Computed values

formula & space group & system & theory & remark & result \\
\hline
Co2CaB2N & I4/mmm, No. 139 & - & r2SCAN & doubtful & volume 10.3 A^3/atom \\
CdBeO2 & I-42d, No. 122 & pressure: 12 GPa & GW (G₀W₀@r2SCAN) & - & computed VBM–CBM gap 3.35 eV \\
SnZnCu2S2Te2 & Fmm2, No. 42 & pressure: 4 GPa & HSE06 & - & volume 22.9 A^3/atom \\
SnPb3Te4 & R-3m, No. 166 & - & MACE-MPA-0 (machine-learned potential) & - & lowest Γ-point phonon frequency excluding acoustic modes (imaginary reported as negative) 31.22 1/cm \\
NaCaAlH6 & F-43m & - & r2SCAN & - & volume 10.1 A^3/atom \\
Al4GaN5 & I4/m, No. 87 & +0.5% uniaxial strain parallel to [001] & PBEsol & - & computed minimum direct band gap 3.678 eV \\
AgNaAsCl6 & C2, No. 5 & - & r2SCAN+SOC & - & volume 25.7 A^3/atom \\
Ca2FeWO6 & Fm-3m & - & PBEsol & - & volume 11.8 A^3/atom \\